DFT results

| Compound | Case | Method | Remark | Result |
|---|---|---|---|---|
| reaction Si2H6* → 2 SiH3* on Si-terminated PtSi(011) (axes b < a < c) precovered with 3.8 CH2CHCH2 per nm² | 1.58 nm² cell | optB88-vdW//rev-vdW-DF2 | not checked against measurements | reaction energy at infinite separation of the adsorbed species -0.99 eV |
| monoclinic arsenic(III) selenide | gold in an interstitial position | r²SCAN+rVV10 | - | shortest Au–Se bond length, q = +3 2.54 angstrom; shortest Au–Se bond length, q = +2 2.55 angstrom; shortest Au–As bond length, q = +1 2.40 angstrom; shortest Au–As bond length, q = -1 2.39 angstrom |